Formula	Symmetry	Case	Theory	Remark	Electron effective mass [m_e]
boron nitride (BN)	#42	2D form, 2 ML	rev-vdW-DF2	-	0.45
TaSbNbVO10	#6	-	GGA-PBE	doubtful	1.43